Calculated properties

Formula  Space group  Case  Functional  Remark  Result  experiment
KCdIrH6  F-43m  -  DFT (PBEsol)  doubtful  mean electron effective mass 0.97 m_e  -
CaFeOS  P21  ε_biax = +2.4% in the (100) plane  HSE06 hybrid DFT  -  net magnetic moment 0.00 μB/atom  -
MgPb2Se3  P-3m1  ε_biax = +2.4% in the (0001) plane  DFT (PBEsol)  -  hole mass (harmonic mean over directions) 0.155 m_e; energy relative to the unstrained cell 7.172 meV/atom; mean in-plane stress, positive in tension 1.840 GPa  -
MoVS3Se  P3m1  -  HSE06+D3(BJ)  -  net magnetic moment 0.17 μB/atom  -
InGa3NSb3  P3m1  -  DFT-LDA  -  density of states within about 0.2 eV of the Fermi level 0.248 states/eV per atom  -
ordered Ga0.5Al0.5Sb  C2/m  -  PET-OMat-S+D3(BJ) (machine-learned potential)  -  shear modulus (Hill average) 25.33 GPa; Young's modulus (Hill average) 64.72 GPa; Poisson's ratio (Hill average) 0.277; Vickers hardness (empirical estimate) 3.825 GPa; longitudinal speed of sound in a polycrystal 4.133 km/s; transverse speed of sound in a polycrystal 2.294 km/s  Ga0.5Al0.5Sb (alloy, F-43m): Knoop hardness = 335 kgf/mm², or 3.29 GPa (polycrystal)
KAgPbF6  P312  -  DFT (PBEsol)  -  elastic constant C33 18.22 GPa; elastic constant C44 9.94 GPa; Poisson's ratio (Hill average) 0.343; longitudinal speed of sound in a polycrystal 2.637 km/s; transverse speed of sound in a polycrystal 1.290 km/s; elastic Debye temperature 161.5 K  -
Fe2Al  I4/mmm  -  HSE06 hybrid DFT  doubtful: it relaxed to a cell whose proportions differ from the given one's by over 8%  net magnetic moment 1.81 μB/atom  -